Q: What does rev-vdW-DF2 give for the band of the O-H stretch of weakly hydrogen-bonded OH bonded to Si (the higher in wavenumber of 2 such; 3 modes per cell) at the reacting site before the step O-H* + HfCp2Cl2 → O-Hf(C5H5)2Cl* + HCl on hydroxylated α-cristobalite SiO₂(101) (single silanols, 4.9 OH/nm²) (1.6 nm² surface cell)?
A: The d_avg of the bonds involved in the stretching mode is 0.976 Å.